Simulation summary

## NpPtGa5 (P4/mmm)
r2SCAN results
Np 6d PDOS at E$_{F}$ (states/eV/Np atom): 0.28
Np 5f PDOS at E$_{F}$ (states/eV/Np atom): 1.08
Pt 5d PDOS at E$_{F}$ (states/eV/Pt atom): 0.12
Ga 4s PDOS at E$_{F}$ (states/eV/Ga atom): 0.043
Ga 4p PDOS at E$_{F}$ (states/eV/Ga atom): 0.17

## ZnAlB (P3m1)
r2SCAN results
Zn 3d PDOS at E$_{F}$ (states/eV/Zn atom): 0.008
Al 3p PDOS at E$_{F}$ (states/eV/Al atom): 0.17
B 2p PDOS at E$_{F}$ (states/eV/B atom): 0.10